Computed values

## Sr₄Rh₂Au₂CN [I4/mmm, No. 139]
r2SCAN+SOC results
remark: doubtful: it includes the strain energy of another functional's geometry
formation energy per atom: -0.61 eV atom⁻¹

## ordered AlP₀.₆As₀.₄ [C2, No. 5]
PET-MAD-S 1.6 (machine-learned potential) results
Θ_D (elastic): 463.6 K

## Mn₃Pt₄Ni₄ [Immm, No. 71], biaxial ε_∥ = -2.25%, (001) plane
DFT-PBEsol results
remark: not the ground state
DOS within ~0.4 eV of E_F: 1.335 states/eV per atom
maximum local spin moment: 2.969 μ_B
strain energy per atom: 12.09 meV atom⁻¹
average in-plane stress (tensile positive): -7.408 GPa

## Na₃Mn₂BiO₆ [C2/m, No. 12], pressurized to 15 GPa
r2SCAN-L results
magnetization M: 0.00 Bohr magnetons per atom

## L12 Pt₃In, +1.6% strain applied along the [110] axis
DFT-PBEsol results
DOS within ~0.2 eV of E_F: 0.747 states/eV per atom
average band velocity magnitude at E_F: 3.956 10⁵ m/s
strain energy per atom: 2.529 meV atom⁻¹
uniaxial stress σ (positive in tension): 3.017 GPa

## NaLu₂NbO₆ [P2₁/c, No. 14]
DFT-PBEsol results
remark: doubtful
directionally averaged hole effective mass (harmonic mean): 4.457 m_e

## β-MnO₂ [P4₂/mnm, No. 136], (001) plane strained biaxially by +1.5%, remaining dimensions unchanged
DFT-HSE06 results
calculated band gap: 1.64 eV
measured: unstrained MnO2 (β, P42/mnm): band gap = 0.26 eV

## B2 NiHf [Pm3̄m, No. 221]
r2SCAN+rVV10 results
DOS within ~0.2 eV of E_F: 0.816 states/eV per atom
average band velocity magnitude at E_F: 5.056 10⁵ m/s